Computed values

CaSnO2 (R3m) / PW91 / average electron effective mass 1.50 mₑ
Si2CN4 (Aea2), +2% equibiaxial strain in (001), other strain components zero / GGA-PBEsol (remark: doubtful) / average electron effective mass 1.04 mₑ